Simulation summary

Ba3InIr2O9 (P63/mmc) | r2SCAN meta-GGA | formation energy per atom: -2.00 eV atom⁻¹
monoclinic Ba₃V₄O₁₃ (C2/c) | r2SCAN meta-GGA | elongation ratio of the Wulff shape: 1.06 | equilibrium crystal shape (ECS) flatness: 1.26 | area fraction of the dominant facet family in the Wulff shape: 33 % | weighted surface energy of the Wulff shape: 0.48 J/m^2 | 5 nm particle formation energy: -2.886 eV atom⁻¹ | ECS sphericity: 0.883
alpha2-Ti₃Ga (202̄1) surface | r2SCAN meta-GGA | vacuum work function: 4.10 eV
monoclinic Co₇Pt₃ (C2/m) | r2SCAN+rVV10 | total magnetic moment per atom: 1.50 Bohr magnetons per atom
orthorhombic SrNb₂O₄ (100) surface (Pbcm) | r2SCAN+rVV10 | semilocal ionization energy: 3.58 eV | semilocal EA: 2.27 eV
stannite Cu₂CdGeTe₄ | r2SCAN meta-GGA | formation energy per atom: -0.23 eV atom⁻¹
double perovskite Ca₂CoTaO₆ | r2SCAN+U | bulk modulus B_0: 195 GPa
Pt29Sb3 (Pm-3m), no spin | r2SCAN meta-GGA | density: 19.85 g/cm^3 | cohesive energy (E_coh): 5.45 eV atom⁻¹ | density of states at the Fermi level: 1.312 per eV per atom
TaMn2Al5 (I4/mmm) | r2SCAN meta-GGA | calculated energy band gap: 0.00 eV
La17Sc6CrO36 (P1) | r2SCAN meta-GGA (remark: the magnetic order is undecided) | largest local moment: 2.36 Bohr magnetons | magnetization: 0.04 T | ferromagnetic stabilization energy relative to the lowest competing magnetic order: 0.0 meV per magnetic atom
NaInSe2 (I-42d) | r2SCAN+rVV10 | formation energy per atom: -0.97 eV atom⁻¹
monoclinic chromium tritelluride (P2₁/c) | r2SCAN+rVV10 | atomic volume: 29.2 Å3/atom
NbMnCo2 (Fm-3m) | r2SCAN meta-GGA | largest local moment: 3.58 Bohr magnetons | magnetization: 1.33 T | spin polarization ratio at the Fermi energy (absolute value): 87 % | ferromagnetic stabilization energy relative to the lowest competing magnetic order: 99 meV per magnetic atom
hexagonal NaMo₃Te₃ (101̄0) surface (P6₃/m) | r2SCAN+rVV10 | vacuum work function: 3.64 eV
hexagonal CuZn₇ (P6̄m2) | r2SCAN+rVV10 | bulk modulus B_0: 111 GPa
tetragonal CuCd₂GaSe₄ (I4̄2m) | a fit to the RPA's screening (on r2SCAN's bands) | screening wavenumber: 1.19 Å⁻¹
tetragonal Sc₂MoO₆ (100) surface (P4₂/mnm) | r2SCAN meta-GGA | E_surf: 0.99 J/m^2
tetragonal LiCu₂₃Ta₈Se₃₂ (P4̄2m) | r2SCANh | total magnetic moment per atom: 0.00 Bohr magnetons per atom
monoclinic Nb₂Te (C2/m) | r2SCAN+D4 | density: 8.40 g/cm^3 | energy relative to competing phases: 44 meV per atom | density of states at the Fermi level: 0.44 per eV per atom
rhombohedral ordered Hf₁.₅Zr₀.₅C (R3̄m) | r2SCAN+rVV10, for its lowest face | surface energy γ: 2.22 J/m^2 | workfunction ϕ: 3.73 eV
orthorhombic indium monosulfide (Pnnm), Ca_In defect | the study of a defect (r2SCAN, along one configuration coordinate) | FWHM of the defect emission band at 300 K: 0.40 eV | Huang-Rhys factor of the defect: 25.5
orthorhombic MgP₂ (Pna2₁) | r2SCAN+rVV10 | elastic shear modulus: 24 GPa | E-modulus: 63 GPa
MgFeGaO4 (P4122) | r2SCAN meta-GGA | formation energy per atom: -2.21 eV atom⁻¹
tetragonal ordered Hg₀.₅Cd₀.₅O (I4̄2d) | HSE06 hybrid DFT | calculated energy band gap: 0.00 eV
monoclinic Y₄Ga₂O₉ (P2₁/c) | HSE06 hybrid DFT | calculated energy band gap: 5.33 eV
2H-YCuO₂ (P6₃/mmc) | r2SCAN, without spin-orbit coupling, over all directions | electron band mass: 0.83 m0
tetragonal Ta₄NbC₄ (I4/m), magnesium dissolved at low concentration | r2SCAN meta-GGA | solution enthalpy ΔH_sol of magnesium: 0.56 eV | enthalpy of solution of Mg at saturation: 0.56 eV | ΔV per Mg atom: 1.6 Å3
tetragonal CaMg₈Pd₄ (I4/mmm) | r2SCAN meta-GGA | total magnetic moment per atom: 0.00 Bohr magnetons per atom
Zr5CuBi3 (P63/mcm), (11-20) surface | r2SCAN+rVV10 | vacuum work function: 4.01 eV
orthorhombic Zr₃WN₆ (Iba2) | HSE06 hybrid DFT | calculated energy band gap: 2.38 eV
tetragonal LiMg₂ (I4/mmm) | r2SCAN meta-GGA | formation energy per atom: -0.06 eV atom⁻¹
rhombohedral NiCo₈Rh₁₅S₃₂ (R3̄m) | HSE06 hybrid DFT | calculated energy band gap: 0.29 eV